Computed values

crystal, space group, case, functional, result
MoNi₉Ga₂, "P4/mmm, no. 123", "neutral Ni-site vacancy (V_Ni) (site 1 of 4), 48-atom supercell", r2SCAN, mean radial shift ⟨Δr⟩ of the defect's first neighbours (negative if inward) -0.035 angstrom; largest host-atom relaxation distance 0.061 angstrom
Pb₄SnS₄Se, "C2/m, no. 12", "neutral Sn-on-Pb antisite (Sn_Pb) (next to 6 S), 30-atom supercell", r2SCAN, mean radial shift ⟨Δr⟩ of the defect's first neighbours (negative if inward) -0.045 angstrom
ordered ZnSe₀.₅Te₀.₅, "P3m1, no. 156", "neutral Zn-site vacancy (V_Zn) (site 6 of 8), 48-atom supercell", r2SCAN, mean radial shift ⟨Δr⟩ of the defect's first neighbours (negative if inward) -0.203 angstrom; largest host-atom relaxation distance 0.209 angstrom
ZrIn₂Ga, "P4/mmm, no. 123", "neutral In-site vacancy (V_In), 32-atom supercell", r2SCAN, mean radial shift ⟨Δr⟩ of the defect's first neighbours (negative if inward) -0.078 angstrom; largest host-atom relaxation distance 0.179 angstrom